* Ba4C2N4Br2ICl (space group P1): DD-r²SCANH theoretical band gap 6.08 eV
* orthorhombic CoGa₂ (space group Cmcm), (001)-oriented surface, 22.4 Å thick film: GGA-PBEsol theoretical band gap 0.00 eV
* tetragonal YRu₂GeSi (space group I4mm), (100)-oriented surface, 8.3 Å thick film: DFT-LDA theoretical band gap 0.00 eV
* monoclinic CsHgFCl₂ (space group P2₁/m), (010)-oriented surface, 9.0 Å thick film: HSE (remark: doubtful: the cells may differ in a second way, such as a distortion that only some of them made, so their differences needn't come from the stated change) theoretical band gap 3.94 eV
* monoclinic Mg₂ZnTe₃ (space group Cc), (010)-oriented surface, 20.1 Å thick film: HSEsol theoretical band gap 2.88 eV
* FrTl2Cl3 (space group I4/mmm), (100) surface, 9.4 Å film: N12-SX theoretical band gap 4.35 eV
* tetragonal TaNi (space group P4/nmm), (001)-oriented surface, 17.3 Å thick film: HISS+SOC theoretical band gap 0.00 eV
* Sr3PdCu (space group P21/m): r²SCAN+rVV10 theoretical band gap 0.00 eV
* alpha-YSF (space group P4/nmm), (100) surface, 3.7 Å film: SG4 theoretical band gap 3.19 eV
* orthorhombic Zr₂ZnN (space group Cmcm): GGA-PBEsol theoretical band gap 0.00 eV
* GeSiN2O (space group Cc), (010) surface, 5.6 Å film: HSE theoretical band gap 3.51 eV
* trigonal PtSSe (space group P3̄m1), 2D sheet, N = 4 layers: HSE06+D3(BJ) theoretical band gap 0.62 eV
* Ti4RuCoCu2 (space group P4mm): HSE theoretical band gap 0.00 eV
* monoclinic AlGaGe₂Se₂ (space group P2/m): HSE06+D3(BJ) theoretical band gap 1.26 eV
* VNiGe (space group P21/m), (001) surface, 20.1 Å film: HSE theoretical band gap 0.00 eV
* trigonal RaCa₂As₂ (space group P3̄m1), (112̄0)-oriented surface, 12.2 Å thick film: HSE theoretical band gap 1.47 eV
* NbRh, (101) thin film, ca. 11 Å thick: optB86b-vdW theoretical band gap 0.00 eV
* hexagonal MgSc₂B₆ (space group P6/mmm), (101̄0)-oriented surface, 9.3 Å thick film: HSEsol theoretical band gap 0.00 eV
* rhombohedral Sn₂Ge₃SeTe₄ (space group R3m), (112̄0)-oriented surface, 4.3 Å thick film: HSE theoretical band gap 1.40 eV
* monoclinic ScHfTe₄ (space group P2/m): HSE06+D3(BJ) theoretical band gap 0.00 eV
* WCo5Pt6 (space group Cmmm), (010) surface, 11.3 Å film: r²SCAN theoretical band gap 0.00 eV
* orthorhombic Sr₄Pd₃Au₅Sn₂Ge₆ (space group Fmm2): HSE theoretical band gap 0.00 eV
* CoAg2Al2 (space group R3m), (11-20) surface, 7.0 Å film: GGA-PBEsol theoretical band gap 0.00 eV
* orthorhombic FeZn₂ (space group Cmcm), (001)-oriented surface, 10.5 Å thick film: HISS theoretical band gap 0.00 eV